Simulation summary

At the LDA on PBEsol geometries level, random substitution of aluminum by tungsten in cubic Al3 Sc1 [Pm-3m, No. 221] (2.9 defects per 100 lattice sites, i.e. 4% of the Al sublattice) shows a density of states at the Fermi level of 0.37 states/(eV atom).
At the r2SCAN on PBEsol geometries level, randomly placed Rh atoms on Ru sites in Ru [P63/mmc] (6.2 per 100 lattice sites) shows a density of states at the Fermi level of 0.88 states/(eV atom).
According to PBEsol on rescaled r2SCAN geometries, a self-supporting film (orientation (100), thickness 0.67 nm) of tetragonal Nb1 P1 [I4₁md, No. 109] (slab of 4 atomic layers, ordered Cl adlayer (2.6 atoms/nm²) on the top surface) has a density of states at the Fermi level (per atom of the conductor) of 0.568 states/(eV atom).
At the RPBE on rescaled r2SCAN geometries level, a free-standing 0.42 nm diameter [100] nanowire of Nb3Al [Pm-3n] (4 atoms per repeat, as AlNb3) shows a density of states at the Fermi level (broadened, with the Fermi level inside its gap) of 0.0029 states/(eV atom).
At the PBEsol level, random substitution of copper by fluorine in cubic Cu [Fm-3m, No. 225] (N_defects/N_sites = 5.8/100) (remark: many defects may have changed form on relaxing) shows a density of states at the Fermi level of 0.29 states/(eV atom).
At the LDA on PBEsol geometries level, randomly placed Cl atoms on Zr sites in Al3Zr [I4/mmm] (D023 structure, 5.8 per 100 lattice sites, or 23% of the Zr sites) (remark: many defects may have changed form on relaxing) shows a density of states at the Fermi level of 0.29 states/(eV atom).
According to LDA on PBEsol geometries, random substitution of silicon by tin in cubic Co1 Si2 [Fm-3m, No. 225] (12.1 defects per 100 lattice sites, i.e. 18% of the Si sublattice) has a density of states at the Fermi level of 0.36 states/(eV atom).
At the LDA on PBEsol geometries level, random substitution of aluminum by fluorine in cubic Al [Fm-3m, No. 225] (N_defects/N_sites = 2.9/100) (remark: many defects may have changed form on relaxing) shows a density of states at the Fermi level of 0.40 states/(eV atom).
At the RPBE on rescaled r2SCAN geometries level, a free-standing 0.75 nm diameter [001] nanowire of Al3Ti [I4/mmm] (D022 structure, 24 atoms per repeat, as Al18Ti6) (remark: partly reconstructed from the ideal cut) shows a density of states at the Fermi level of 0.535 states/(eV atom).
At the r2SCAN level, a self-supporting film (orientation (110), thickness 3.11 nm) of tetragonal Al2 Cu1 [I4/mcm, No. 140] (29-layer slab, Al-terminated on both sides, outermost Al–Al interlayer spacing 1.35 Å before relaxation, ordered N adlayer on the top surface at 4.9 atoms/nm²) shows a density of states at the Fermi level (per atom of the conductor) of 0.349 states/(eV atom).
At the r2SCAN on PBEsol geometries level, a random distribution of aluminum vacancies in hexagonal Al1 Ti3 [P6₃/mmc, No. 194] (6.2 defects per 100 lattice sites, i.e. 25% of the Al sublattice) (remark: the lattice partly rebuilt itself on relaxing; a cell changed shape, which a film might not allow; not fully relaxed) shows a density of states at the Fermi level of 1.0 states/(eV atom).
According to PBEsol, disorder due to antisite defects in cubic Al1 Ni3 [Pm-3m, No. 221] (LRO parameter η = 0.90 (η = 1 perfectly ordered, η = 0 random), spins initialized parallel) (remark: any ferromagnetism of this host is weak, and may not be real) has a density of states at the Fermi level of 0.95 states/(eV atom) and an energy above the perfect crystal of 0.021 eV/atom.
According to PBEsol, a self-supporting film (orientation (110), thickness 0.49 nm) of cubic Ni [Fm-3m, No. 225] (4-atomic-layer-thick film) has a density of states at the Fermi level of 2.27 states/(eV atom).
At the PBEsol level, random substitution of iridium by ruthenium in cubic Ir [Fm-3m, No. 225] (N_defects/N_sites = 25.0/100) shows a density of states at the Fermi level of 0.90 states/(eV atom).
At the r2SCAN on PBEsol geometries level, the amorphous phase of Ru₅₀Nb₅₀ (quenched from the melt) (remark: a learned potential made the glass) shows a density of states at the Fermi level of 0.83 states/(eV atom).
At the PBEsol level, random substitution of tungsten by ruthenium in cubic W [Im-3m, No. 229] (N_defects/N_sites = 6.0/100) shows a density of states at the Fermi level of 0.64 states/(eV atom).